First-principles data

Q: What does DFT-HSE06 give for a (110)-cut slab of RhPt₂Ni₂Al₅ (with a thickness of about 8 Å, orientation given in the ordered crystal's own axes)?
A: The workfunction is 4.8 eV.